First-principles data

formula, symmetry, system, theory, remark, result
gas-phase proton-transfer reaction SiHCl(NH₂)₂ + NH₃ → SiH(NH₂)₃ + HCl, -, -, ωB97X-D3(BJ), -, ΔS_rxn at 298 K and 1 bar -12.0 J/(mol K); ΣZPE(products) − ΣZPE(reactants) -7.5 kJ/mol
gas-phase reaction Hf(N(CH3)2)3Cp + cyclo[NHSiH2NHSiH2] → Hf(NHSiH2NHSiH2(cyclo[CHCHCHCHCH]))(N(CH3)2)3, -, second reactant: a molecular model of a silazane ring of two Si; surface modeled: silicon nitride, r²SCAN-D4//ωB97X-D3(BJ), "not checked against measurements; the new group bends back onto the metal, which a surface may not allow; a structure keeps a stray imaginary mode", reaction enthalpy ΔHr (298 K) -20.4 kJ/mol
amorphous In-Zn-O with In:Zn = 2:1, -, "O atom (bonded to 4 In; 2.89 Å from the defect) at an O vacancy holding one H (charge +1; as H on metal; the missing O was bonded to 1 In and 2 Zn; nearest metals Zn at 1.9 Å, In at 1.9 Å, Zn at 2.4 Å, In at 3.4 Å and In at 3.5 Å)", DFT-r2SCAN, "not checked against measurements; a learned potential made the glass; without the cell's charged background, about 0.2 eV higher per unit of positive charge; with the core hole its sign may differ", "O 1s XPS binding energy shift (initial-state approximation) referenced to the mean of all O sites in the defect-free film 0.41 eV; O 1s binding energy shift without final-state effects, relative to the same atom in the absence of the defect 0.18 eV"
CH₃CH₂OH adsorbed on Ru(0001) already carrying 5.9 CH₃ adsorbates per square nanometre, -, 1.02 nm² surface supercell, rev-vdW-DF2, this method missed its lab check on clean surfaces; it binds differently on the clean surface, "change in adsorbate binding energy from the clean surface (positive = weakened, negative = strengthened) 0.36 eV"
P adatom on W(110), -, -, r²SCAN+rVV10, not checked against measurements, "adatom adsorption energy, E_ads = E(slab+atom) − E(slab) − E(atom) -6.255 eV"
clean (111) facet of bixbyite-structured In₂O₃, -, "Cl atom (in Cl3Zr; bonded to Zr, and to In of the surface; one of 2 alike) of reacted ZrCl4 (split into Cl3Zr (on In and O) and Cl (on In)), adsorption density 0.56 nm⁻²", r²SCAN on r²SCAN+rVV10 geometries, other products may be lower, "Q_Bader of Cl (ground state) -0.66 e; Q_Bader of Cl (final state, incl. core-hole charge) 0.04 e; adsorbate Bader electron gain in the core-hole state (overstates charge transfer) 0.25; max–min spread in initial-state Cl 2p3/2 chemical shifts among like atoms 0.26 eV"
RhCl(CO)* → RhCl* + CO* on Cl-precovered (4.0 nm⁻²) Al/Rh-terminated RhAl(110), -, 1.01 nm² surface supercell, optB88-vdW//rev-vdW-DF2, "this method puts whole depositions too far uphill; the layer rearranges into a higher form than its reference, and a lower one may exist", "reaction energy E_rxn, non-interacting separate adsorbates 0.62 eV"
post-reactive complex in the gas-phase abstraction reaction of Zn(CH₃)₂ with NH₂ to give Zn(CH₂)(CH₃) and NH₃, -, multiplicity = 2, ωB97X-D3(BJ), -, relative entropy at 298 K and 1 bar (vs. separated reactants) -98.6 J/(mol K); r(Zn–N) for the extra bond linking the two reactants 2.31 Å; order of the additional zinc-nitrogen bond between the two reacting species from Mayer analysis 0.22; total Hirshfeld charge of the reactant 1 fragment -0.05 e; excess of spin-up over spin-down electrons on the first reactant's atoms 1.00
α-gallium nitride, -, "complex of substitutional Al on the Ga site and substitutional Li on the Ga site, charge 0, spin 1, about C1 symmetry, nucleus: Al with 4 N at 1.84 to 1.92 Å, part of the defect, 3.86 Å from the atom with the most spin", r²SCAN on HSE06 geometries, -, ²⁷Al CQ -5.02 MHz; net spin within the atom's Voronoi cell -0.001 electrons
α-cristobalite SiO₂(101) surface with 4.9 single silanol groups per nm², -, "Ge atom (in C8H24GeO2SbSi2; bonded to 2 O and Sb, and to O of the surface) of the adsorbed product of the step O-Ge(OMe)3* + Sb(SiMe3)3 → O-Ge(OMe)2(Sb(SiMe3)2)* + SiMe3(OMe) (earlier: Ge(OMe)4 binds at O-H and loses OMe as MeOH), adsorption density 0.61 nm⁻²", HSE06 ΔSCF on r²SCAN+rVV10 geometries, "not checked against measurements; a 3p hole stands in for the 3d one; the product may have lower forms; less sure, as electrons probably drifted into a level that the hole pulls down", core-level Ge 3d5/2 binding-energy shift (relative to Ge bonded to 4 O in gaseous Ge(OMe)4) -0.41 eV
amorphous oxide with a metal composition of In:Ga:Zn = 2:1:2, -, "O atom (bonded to 1 In, 1 Ga and 2 Zn at 1.86 to 2.43 Å), no defects, quench #7", DFT-r2SCAN, "such values missed their lab check; a learned potential made the glass; the sign means little, as η is near 1", ¹⁷O NMR quadrupolar coupling parameter C_Q 3.16 MHz; ηQ 0.99
rock salt GaN with Mg on 37.5% of the cation sites and W on 12.5% of the cation sites, -, "stress-free, one quasi-random Ga24Mg18W6N48 cell", DFT (LDA), the same calculation in r2SCAN+rVV10 missed its lab check, "energy difference from the wurtzite phase, E − E_wurtzite 136.4 meV per formula unit"
"2H-MoTe₂:Sb (P63/mmc, [Sb] = 5.4×10²⁰ cm⁻³, 2.08% of Te sites)", -, "bulk layered structure, periodically repeated neutral impurities, r2SCAN+rVV10 lattice of the pure host, spin-orbit coupling not included", LAK on r²SCAN+rVV10 geometries, the same calculation in HSE06 missed its lab check, calculated Δ(EC − EV) of the pristine host with the same density p of jellium-compensated holes -0.001 eV
"layered hexagonal phase of GaN containing calcium at 8.33% and hafnium at 8.33% of the cation sites, constrained to stay flat", -, "Ga₄₀Ca₄Hf₄N₄₈ SQS supercell, one configuration, coherent with wurtzite (0001) at -2% biaxial strain", r²SCAN+rVV10, -, effective coordination number of nitrogen 3.0; average bond length of N 1.861 Å
a shorted capacitor of tetragonal (P4mm) BaTiO3 (001) between Pt(001) electrodes, -, "17 cation planes thick, ending in BaO, fcc Pt strained to fit the film, abrupt single-domain model, with Sr in place of all the outermost cations at its top interface, at the bottom electrode", RPBE on r²SCAN+rVV10 geometries, the same calculation in r2SCAN+rVV10 missed its lab check; includes any change in the interface's bonding, electron barrier with polarization pointing away from the electrode minus that with it pointing toward the electrode -0.42 eV
uncovered (111) face of copper, -, "N atom (in NO2; bonded to 2 O) of reacted HNO3 (split into NO2 (on Cu) and OH (on Cu)), adsorption density 1.14 nm⁻²", RPBE ΔSCF on r²SCAN+rVV10 geometries, other products may be lower, "N 1s core-level binding energy (CLBE, Fermi-level reference, aligned to one measured peak) 400.50 eV"
alpha-Al2O3, R-3c, "La on Al's site next to a vacancy of O, net spin 0 μB at charge +2 and 1 μB at charge +1, in a metastable form at charge +1", DFT-HSE06, -, charge-state transition level (2+/+) referenced to the VBM 4.37 eV; charge-state transition level (2+/+) under the CBM 3.75 eV
an extra Mo atom in amorphous Y2Si2O7, -, "charge +2, Fermi level at mid-gap, mean over cells' lowest sites", HSE06 on r²SCAN geometries, not checked against measurements; a learned potential made the glass, dissolution energy with respect to a free Mo atom -3.51 eV
zinc-blende indium phosphide, No. 216, "substitutional Ni on the In site, net magnetization 3 μB (q = 0), 2 μB (q = -1)", DFT-HSE06, such values missed their lab check, "PL FWHM (0 K, electron capture, initial charge 0) 0.15 eV"
"earliest first-order saddle point in the aqueous HF₂⁻ cleavage of the Si-Si linkage of SiF₃-SiH₂F, a cluster representing silicon", -, "3 further explicit waters, etchant at 1 mol/L, associative path; at this point: Si-O forms and H transfer", B3LYP-D4/C-PCM, -, d(Si–Si) for the bond to the leaving group 2.327 Å; imaginary frequency magnitude 136 1/cm; forming Si–O bond distance 2.181 Å; forming bond–leaving group bond angle 81 degrees
the reaction Al(iPr-amd)(CH3)* → Al(CH3)* + iPr-amd* on Al-terminated NiAl(100), -, "iPr-amd: N,N'-diisopropylacetamidinate", harmonic transition-state theory on rev-vdW-DF2, this method missed its lab check on barriers; DFT didn't follow the whole path, "log10 of the forward rate constant in s⁻¹ at 200 °C 3.2; log10 of the forward rate constant in s⁻¹ at 300 °C 4.9; log10 of the forward rate constant in s⁻¹ at 400 °C 6.1; lg(k_rev/s⁻¹) at 300 °C, site-normalised, unit coverages -1.2"
monoclinic hafnium oxide, No. 14, "complex of substitutional Ti on the Hf site and an interstitial N atom, charge 0, spin 1/2, about C1 symmetry, nucleus: O with 1 Ti at 2.04 Å and 2 Hf at 2.04 Å, 2.61 Å from the atom with the most spin", DFT-HSE06, this charge is never the stable one, ¹⁷O A_iso -7.47 MHz; anisotropic part b of the ¹⁷O hyperfine interaction (A∥ = a_iso + 2b) -3.90 MHz; net spin within the atom's Voronoi cell 0.022 electrons; site-projected net spin of s character (PAW sphere) 0.001 electrons; p-orbital spin population in the atom's PAW sphere 0.018 electrons
near-interface Hf_Si in SiO₂/4H-SiC (polar faces), -, "2.5 Å into the amorphous SiO2 from interface 2, the C face, (000-1), of 4H-SiC against SiO2, at a site bonded to 1 C + 3 O", HISS, one site in one model; a metastable level in HSE06; includes a wider rearrangement of the stack; its rebonding leaves an atom further out short of a bond; the same calculation in HSE06 missed its lab check, "trap energy ET − EV for the +1/0 transition, with EV of 4H-SiC 2.09 eV; trap energy ET − EV for the 0/-1 transition, with EV of 4H-SiC 1.51 eV"
the reaction Si3H8* → SiH3SiH2SiH2* + H* on Ni/Si-terminated NiSi(111) precovered with 1.9 acac per nm², -, "1.54 nm² cell, acac: acetylacetonate", rev-vdW-DF2, not checked against measurements; an adsorbed state may be short-lived, "reaction energy E_rxn, non-interacting separate adsorbates -1.14 eV"